## amorphous SiO<sub>2</sub> with a surface concentration of 1.4 free –OH sites/nm², etch step (*O)SiF3 + HF(g) → *OH + SiF4(g) (HF breaking the last Si-O back bond, with a neighbouring group of the surface as the proton's relay; once the site has reacted with 2 HF), initial d(Si-F) = 1.56, 1.57, 1.58 Å and d(Si-O) = 1.59 Å at the reacting Si, 1.59 Å bond broken, cell area 1.45 nm²
RPBE//r²SCAN+rVV10 results
remark: not checked against measurements; one patch of a glass that a learned potential made; one site of one small amorphous model; the surface is metastable, as it has a lower form
initial-state adsorption energy E<sub>ad</sub> (negative for binding): -0.21 eV
E<sub>rxn</sub> (non-interacting products minus non-interacting reactants): -0.39 eV
net energy change from separated reactants to separated products at the best site located: -0.47 eV
reaction energy ΔE<sub>r</sub> (free reactants to adsorbed products, desorption excluded): -0.05 eV
desorption energy of the gas-phase product: -0.34 eV

## amorphous phase of In-Ga-Zn-O with 1:3:6 cation stoichiometry, O vacancy (charge +1; the missing O was bonded to 1 Ga and 3 Zn; nearest metals Zn at 1.7 Å, Zn at 1.9 Å, Zn at 2.2 Å, Zn at 2.9 Å and Ga at 2.9 Å)
HSE06 hybrid DFT results
remark: not checked against measurements; a learned potential made the glass
energy with respect to the mean of the two adjacent charge states (positive means this state is never stable): 0.93 eV

## otherwise Cl-covered Si(001)-2×1 with rebonded SB steps, reaction H* + H* → H2(g) (recombinative desorption) at two neighbouring rebonded atoms at a step's foot (Ge-H and Ge-H), 4.73 nm² cell
r²SCAN+rVV10 results
remark: not checked against measurements; a state with two lone dangling bonds may have a lower, spin-polarized form
reaction energy ΔE<sub>r</sub> to the isolated products: 1.70 eV
reaction energy, final state = products on the surface before desorption: 1.65 eV
desorption energy of the gaseous product: 0.06 eV

## monoclinic HfO<sub>2</sub>(-111) with hydroxyl coverages of 2.3 OH/nm² (terminal) and 2.3 OH/nm² (bridging), reaction O-H* + AlMe3 → O-AlMe2* + CH4 (first ligand exchange), 1.31 nm² surface cell
r²SCAN+rVV10 results
remark: not checked against measurements
pre-reaction adsorption energy, negative when bound: -2.17 eV
reaction energy with both reactants and products at infinite separation: -3.20 eV
reaction energy for the lowest-energy site found, between separated reactants and separated products: -3.37 eV
E(adsorbed products) − E(separated reactants), before desorption: -3.32 eV
desorption energy of the gaseous product: 0.12 eV

## one Ar atom on free-standing graphene with a ten-atom hole (two fused rings) whose 8 rim atoms each carry one H
HSE06-D3(BJ) on r²SCAN+rVV10 geometries results
remark: r2SCAN+rVV10 missed its lab check on the few such cases measured; partly strain, at r2SCAN+rVV10's lattice constant
energy of the penetration transition state with respect to the free gas: 0.397 eV
permeation barrier height E(TS) − E(physisorbed): 0.51 eV

## Si-terminated IrSi(011) with adsorbed cyclo[CH(CH<sub>2</sub>CH<sub>3</sub>)CH<sub>2</sub>CH<sub>2</sub>CH<sub>2</sub>CH<sub>2</sub>] (axes b < a < c)
r²SCAN+rVV10//rev-vdW-DF2 results
remark: the same calculation in rev-vdW-DF2 missed its lab check on binding energies
harmonic free energy of adsorption at 10 Pa and 200 °C: 0.49 eV
harmonic free energy of adsorption at 10 Pa and 300 °C: 0.74 eV
harmonic free energy of adsorption at 10 Pa and 400 °C: 1.00 eV

## bare Ru(0001) surface, Al atom (bonded to 3 N, and to 3 Ru of the surface) of intact adsorbed Al(NMe2)3, adsorbed at an areal density of 0.99/nm²
PBEsol ΔSCF on r²SCAN+rVV10 geometries results
remark: its lab check passed, but had no case like this; its calibration, in a metal, may not carry over
aluminum 2p3/2 electron binding energy below the Fermi level after calibration against a single experimental peak: 73.24 eV

## a-InGaZnO<sub>4</sub> (low density, 5.53 g/cc), In atom (bonded to 5 O; 1.96 Å from the defect) at an O vacancy (charge +2; the missing O was bonded to 2 In and 2 Zn; nearest metals In at 2.0 Å, Zn at 2.5 Å, In at 2.6 Å, Zn at 3.1 Å and Zn at 3.3 Å)
r2SCAN meta-GGA results
remark: such values missed their lab check, which had only other elements; a learned potential made the glass; includes a lasting rearrangement of the glass
C_Q(¹¹⁵In): 106 MHz
EFG tensor asymmetry: 0.16

## gas-phase dissociative ionization e⁻ + In(CH2SiMe3)Cl2 → InCl2 + CH2SiMe3⁺ (rearranged) + 2 e⁻
ωB97M-V//ωB97X-D3(BJ) results
remark: not checked against measurements
thermochemical threshold at 0 K: 9.14 eV

## MgPd<sub>5</sub>P (magnesium palladium phosphide) [P4/mmm], after r2SCAN structural relaxation
r²SCAN + SOC + Boltzmann transport with a constant relaxation time results
remark: the same calculation in r2SCAN missed its lab check on Hall coefficients for a constant mean free path; the mean Hall coefficient's sign depends on the scattering that is assumed
initial slope dρ_H/dB of the ordinary Hall resistivity for B ∥ a at 295 K (negative if electron-like): 1.03 ×10⁻¹⁰ m³/C
normal Hall coefficient at 295 K in a weak magnetic field parallel to c (negative for n-type conduction): -3.46 ×10⁻¹⁰ m³/C
directional mean of the ordinary Hall coefficient for ω<sub>cτ</sub> ≪ 1 at 295 K (R<sub>H</sub> < 0 for electrons): -0.467 ×10⁻¹⁰ m³/C

## gaseous Ta(NtBu)(NEt2)⁺, doublet, rearranged, cation of: (tert-butylimido)(diethylamido)tantalum
ωB97X-D3(BJ) results
Hirshfeld charge q(Ta): 0.77 e
Ta Hirshfeld spin population: 0.98

## CH<sub>3</sub>NH<sub>2</sub>/NbSi<sub>2</sub>(10-12) (Si-terminated)
rev-vdW-DF2 results
remark: this method missed its lab check on binding energies; the surface itself rearranges
harmonic free energy of adsorption at 10 Pa and 200 °C: 0.25 eV
harmonic free energy of adsorption at 10 Pa and 300 °C: 0.50 eV
harmonic free energy of adsorption at 10 Pa and 400 °C: 0.75 eV

## Al at the Σ13 (510)[001] symmetric tilt grain boundary in bcc Mo, substituting on the most open Mo site, one solute atom per 0.76 nm²
r2SCAN meta-GGA results
remark: this method missed its lab check
energy change on moving the solute from a substitutional site in bulk Mo to the segregation site: -0.09 eV

## bare TiN(100), WF6 adsorbed on a full inhibitor layer of aniline (bound by aniline → C6H6N* + ½ H2; 4.5 per nm²), 1.78 nm² cell, gas at 10 Pa
transition-state theory on r²SCAN+rVV10 results
remark: not checked against measurements; with estimated vibrations
log10(equilibrium coverage) of the molecularly adsorbed species at 400 °C, as a fraction of sites and with reactions neglected: -8.2

## pristine Ir(111) surface, reaction SiH3(NiPr2) → SiH3* + NiPr2* (dissociative adsorption), 1.02 nm² surface cell
r²SCAN+rVV10 results
remark: not checked against measurements; a structure isn't fully relaxed; crowded by its periodic images; other bonds change too
reaction energy relative to the separated reactants: -2.69 eV

## single sodium adatom on suspended monolayer PtSe<sub>2</sub> (1T polytype) without defects, adsorbed state, relaxed
r²SCAN+rVV10 results
Bader charge of Na: 0.87 e
nearest-neighbour Na–Se distance: 2.89 Å

## amorphous In-Ga-Zn oxide (In:Ga:Zn = 1:3:2), Ga atom (bonded to 5 O; 3.69 Å from the defect) at an O vacancy holding one H (charge +1; as H on metal; the missing O was bonded to 1 In, 1 Ga and 1 Zn; nearest metals Zn at 1.7 Å, Ga at 2.0 Å, In at 2.6 Å, Ga at 3.1 Å and Ga at 3.2 Å)
HSE06 on r²SCAN geometries results
remark: such values missed their lab check; a learned potential made the glass
⁷¹Ga NMR quadrupolar coupling parameter C_Q: -29.9 MHz

## gas-phase negative ion formation via e⁻ + IrOBr<sub>3</sub> → IrOBr<sub>2</sub> + Br⁻
B2GP-PLYP-D3(BJ)//ωB97X-D3(BJ) results
remark: not checked against measurements
thermochemical threshold at 0 K: -1.30 eV

## unpassivated, adsorbate-free p(2x2) Ge(100) with asymmetric surface dimers, reaction B2H6 → B2H5* + H*, in-plane cell area 1.28 nm², pressure of the gas 10 Pa
transition-state theory on r²SCAN+rVV10 results
remark: this method missed its lab check on sticking probabilities; a lower path may exist; other bonds change too
Arrhenius activation energy of the reaction from the adsorbed state at 250 °C: 0.49 eV
log10 of the frequency factor for reaction of the adsorbed molecule in s⁻¹ at 250 °C: 12.3
lg(k/s⁻¹) for the reaction starting from the adsorbed state, 250 °C: 7.5
base-10 logarithm of the reverse rate coefficient in s⁻¹ at 250 °C: -0.8
log10 of the forward rate per site in s⁻¹ at 250 °C, ignoring the reverse reaction: 0.2

## OH* on the Si-terminated RhSi(011) surface (MnP structure type, axes b < a < c)
r²SCAN+rVV10//rev-vdW-DF2 results
remark: the same calculation in rev-vdW-DF2 missed its lab check
formation energy w.r.t. H<sub>2</sub>O(g) + H<sub>2</sub>(g): -1.35 eV

## bare W(110), dichlorobis(cyclopentadienyl)hafnium adsorbed on a full inhibitor layer of aniline (bound by aniline → C6H6N* + ½ H2; 2.0 per nm²), less one molecule per cell,, 1.48 nm² cell
r²SCAN+rVV10 results
shortest chlorine–tungsten distance, from the molecule to the surface: 2.54 Å
h(Hf) of the precursor above the uppermost heavy atom of the unperturbed layer: 0.8 Å
Bader net charge of the adsorbate: -0.49 e

## amorphous Ga-Zn oxide (Ga:Zn = 1:5), O vacancy holding one H (charge 0; as H on metal; the missing O was bonded to 4 Zn; nearest metals Zn at 1.9 Å, Zn at 1.9 Å, Zn at 1.9 Å, Zn at 2.7 Å and Zn at 2.9 Å)
HSE06 on r²SCAN geometries results
remark: not checked against measurements; a learned potential made the glass; it may ionize in a larger cell; this form is never the stable one in HSE06
square root of the second central moment of the full EPR spectrum due to In, Ga and H hyperfine interactions: 2.8 mT
second-moment width √M<sub>2</sub> of the full In, Ga and H ESR hyperfine envelope omitting the nucleus with the largest share of M<sub>2</sub>: 2.1 mT
spin-density participation ratio normalised to a cell of about 150 atoms: 0.049

## amorphous phase of In-Ga-Zn-O with 1:1:2 cation stoichiometry, O atom (bonded to 1 In, 1 Ga and 1 Zn; to 1 In, 1 Ga and 2 Zn without the defect; 1.51 Å from the defect) at interstitial H (charge -1; as a hydroxyl; nearest metals Ga at 2.3 Å, Zn at 2.4 Å, Zn at 2.5 Å, Ga at 2.6 Å and In at 2.8 Å)
LAK on r²SCAN geometries results
remark: such values missed their lab check; a learned potential made the glass; metals trap two of the electrons, and in HSE06 such forms are almost never as stable as charge +1; includes a lasting rearrangement of the glass; the sign means little, as η is near 1
nuclear quadrupole coupling constant C_Q of ¹⁷O: 2.25 MHz

## CO* on C-precovered Rh(111), 4.0 C nm⁻², surface cell area 1.01 nm²
rev-vdW-DF2 results
remark: this method missed its lab check on clean surfaces
adsorption energy (negative values indicate binding): -1.86 eV
change in E<sub>ads</sub> with respect to the pristine surface (positive = less strongly bound): 0.24 eV

## amorphous gallium zinc oxide (Ga:Zn = 1:1 in atomic ratio) with interstitial hydrogen, E<sub>F</sub> − E<sub>CBM</sub> = 0, Δμ = 0 with respect to ½H<sub>2</sub>
HSE06 hybrid DFT results
remark: a learned potential made the glass; the activation energy is too high, to judge by measurements
sample-to-sample standard deviation of the sum of the lowest formation energy and the long-range migration barrier, charge state +1: 0.07 eV

## gas-phase reaction GaH2(SH) → GaH + H2S
transition-state theory on CCSD(T)//PBE0-D3(BJ) results
remark: not checked against measurements
decadic logarithm of k∞ in s⁻¹ at a temperature of 200 °C: -11.7
decadic logarithm of k∞ in s⁻¹ at a temperature of 300 °C: -7.2
decadic logarithm of k∞ in s⁻¹ at a temperature of 400 °C: -4.0

## oxygen vacancy with 2 incorporated hydrogen atoms near the interface of amorphous Al<sub>2</sub>O<sub>3</sub> on amorphous InGaZnO<sub>4</sub>, 1.2 Å into the a-Al<sub>2</sub>O<sub>3</sub> from interface 1
HSE06 hybrid DFT results
remark: one site in one model; includes a wider rearrangement of the stack; not checked against measurements
energy released on binding 2 free H atoms at constant charge 0: 3.24 eV

## tetragonal BaTiO<sub>3</sub>(001) film (space group P4mm) between two short-circuited SrO-terminated SrIrO<sub>3</sub>(001) electrodes, 17 cation planes thick, ending in TiO2, cubic perovskite SrIrO3 strained to fit the film, abrupt single-domain model, planes counted from the interface that the polarization points away from
r²SCAN+rVV10 results
remark: not checked against measurements
layer-resolved density of states at E<sub>F</sub> for cation layer 7: 9.8e-08 per eV per cation
layer-resolved density of states at E<sub>F</sub> for cation layer 8: 5.8e-09 per eV per cation
layer-resolved density of states at E<sub>F</sub> for cation layer 9: 1e-07 per eV per cation
layer-resolved density of states at E<sub>F</sub> for cation layer 10: 3.8e-09 per eV per cation
layer-resolved density of states at E<sub>F</sub> for cation layer 11: 1.3e-06 per eV per cation
layer-resolved density of states at E<sub>F</sub> for cation layer 12: 1.4e-07 per eV per cation

## gas-phase reaction [InMe2(SMe)]2 → 2 InMe2(SMe)
ωB97M-V//PBE0-D3(BJ) results
remark: not checked against measurements
dissociation enthalpy (T = 298 K): 158.1 kJ mol⁻¹
ΔG<sub>r</sub> at 298 K and 1 bar: 94 kJ mol⁻¹
ΔG<sub>r</sub> at 500 K and 1 bar: 52 kJ mol⁻¹
ΔG<sub>r</sub> at 700 K and 1 bar: 11 kJ mol⁻¹

## reaction Si(CH3)2(N(C(CH3)(NCH3))(CH3))* → Si(CH3)(N(C(CH3)(NCH3))(CH3))* + CH3* on Cu(111)
harmonic transition-state theory on optB88-vdW//rev-vdW-DF2 results
remark: the same calculation in rev-vdW-DF2 missed its lab check on barriers
log₁₀ of the forward rate constant k<sub>f</sub> (s⁻¹) at 200 °C: -1.7
log₁₀ of the forward rate constant k<sub>f</sub> (s⁻¹) at 300 °C: 0.8
log₁₀ of the forward rate constant k<sub>f</sub> (s⁻¹) at 400 °C: 2.6
log₁₀(k_−1/s⁻¹), reverse step, per site with θ = 1 for each reacting adsorbate, T = 300 °C: 8.8

## GaSb [F-43m], Lomer edge dislocation, Burgers vector 1/2⟨110⟩, line along ⟨110⟩, glide plane (001), core structure: 5/7 ring, dipole array with cores 22 Å apart
HSE06 on r²SCAN geometries results
remark: not checked against measurements; the cell has little or no gap, so it may not be converged; an electronic state is unsure; the crystal between the cell's cores is strongly sheared
total dislocation energy per unit length, core plus elastic, averaged over the Ga and Sb cores: 0.848 eV/Å

## amorphous silicon oxycarbide with 9% C and no H (modelled as Si42C10O64), reaction Si-C + HF → Si-F + H-C of one molecule with one Si-C bond, at one 1.89 Å bond picked as typical, with the attacked Si bonded to 2 O and 2 C, and the leaving C to 4 Si at angles of 84°, 103° and 112° to the bond
PBE0-D3(BJ) on r²SCAN+rVV10 geometries results
remark: not checked against measurements; the glass is a bond-switching model
pre-reactive complex energy relative to the separated reactants (free molecule and empty glass): 0.27 eV